Cu substituting for Zn in Ni3ZnC (Pm-3m) (1 in 8) was studied in DFT-r2SCAN, where its substitution energy equals 0.8 eV.
Within AM05, silicon on the hafnium site (SiHf) in cotunnite hafnia (1 out of 16) (remark: doubtful: it includes the strain energy of another functional's geometry) is found to have a substitution energy of 4.3 eV.
Within DFT-HSE06, ruthenium on the titanium site (RuTi) in MAX-phase GaTi2C (1 out of 16) is found to have a substitution energy of 1.7 eV.
Within DFT-HSE06, Pb substituting for Sn in Cu2HgSnTe4 (I-42m) (1 in 4) (remark: doubtful: it includes the strain energy of another functional's geometry) is found to have a substitution energy of 0.6 eV.
Au substituting for Pd in TiPdNi4 (F-43m) (1 in 4) was studied in DFT-r2SCAN, where its substitution energy equals 0.0 eV.
Hg substituting for Zn (site 2 of 5) in Cd2Zn5Te7 (P1) (1 in 10) was studied in AM05 (remark: doubtful: it includes the strain energy of another functional's geometry), where its substitution energy equals 0.5 eV.
Within BEEF-vdW, copper on the manganese site (CuMn) in Ni2PtMnN (P4/mmm) (1 out of 8) (remark: doubtful: it includes the strain energy of another functional's geometry) is found to have a substitution energy of 1.2 eV.
Manganese on the ruthenium site (MnRu) in Al4Cu2Ir2Ru (C2) (1 out of 4) was studied in DFT (LDA) (remark: doubtful: it includes the strain energy of another functional's geometry), where its substitution energy equals -0.6 eV.
Palladium on the zirconium site (PdZr) in rocksalt zirconium nitride (Fm-3m) (1 out of 16) was studied in DFT-r2SCAN (remark: doubtful), where its substitution energy equals 4.6 eV.
Bismuth on the yttrium site (BiY) (next to 5 P and 1 Se) in Y4P3Se (I4/mmm) (1 out of 16) was studied in DFT-PBEsol, where its substitution energy equals 4.2 eV.
Iridium on the hafnium site (IrHf) in 1T-hafnium ditelluride (P-3m1) (1 out of 9) was studied in rev-vdW-DF2 (remark: doubtful: it includes the strain energy of another functional's geometry), where its substitution energy equals 2.7 eV.
Within DFT-r2SCAN, titanium on the niobium site (TiNb) in NbTa (Fd-3m) (1 out of 16) is found to have a substitution energy of 0.1 eV.